La2CuN2 [I4/mmm] was studied in r²SCAN, where its shear modulus equals 60 GPa and its elastic modulus (E) equals 153 GPa.

RbTh2As3O12 [#15] was studied in GGA-PBEsol, where its shear modulus equals 40 GPa and its elastic modulus (E) equals 103 GPa.

Within r²SCAN, NaSiB3 [#166] is found to have a shear modulus of 74 GPa and an elastic modulus (E) of 182 GPa.

Within r²SCAN, Cu19As2 [#147] is found to have a shear modulus of 46 GPa and an elastic modulus (E) of 125 GPa.

Within r²SCAN, L12 Ir3Zr is found to have a shear modulus of 165 GPa and an elastic modulus (E) of 416 GPa.

Within r²SCAN, IrPt3Sb4 [P-3m1] is found to have a shear modulus of 38 GPa and an elastic modulus (E) of 105 GPa.

OsIrSbTeSeS [#4] was studied in r2SCAN+rVV10, where its shear modulus equals 101 GPa and its elastic modulus (E) equals 249 GPa.

BiW2Se3SBr2Cl [P-1] was studied in r²SCAN, where its shear modulus equals 12 GPa and its elastic modulus (E) equals 30 GPa.